Simulation summary

## amorphous SiO2 with a methylated surface, used as a model of SiOCH, having 2.8 Si-CH3 and 1.4 OH per square nanometer, dichlorodimethylsilane adsorbed, 1.45 nm² cell, gas at 10 Pa
transition-state theory on r2SCAN+rVV10 results
remark: not checked against measurements; one patch of a glass that a learned potential made; the slab may have a lower form
log10 of the equilibrium fractional coverage by the intact molecule at 250 °C, ignoring reactions: -7.4

## low-density amorphous structure of InGaZnO4 at 4.75 grams per cubic centimetre, Zn atom (neighbours O at 1.89, 1.93, 2.03 and 2.04 Å; nearest metal In at 2.90 Å; 4.15 Å from the defect) at interstitial H (charge 0; as H on metal; nearest metals In at 2.3 Å, In at 2.5 Å, In at 2.6 Å, Ga at 2.7 Å and In at 2.8 Å)
HSE06 on r2SCAN geometries results
remark: a learned potential made the glass; the structure isn't a minimum in HSE06; this form is never the stable one in HSE06
s-like net spin within the atom's PAW radius: 0.004 electrons
p-orbital spin population in the atom's PAW sphere: 0.006 electrons
d contribution to the atomic spin moment inside the PAW sphere: 0.002 electrons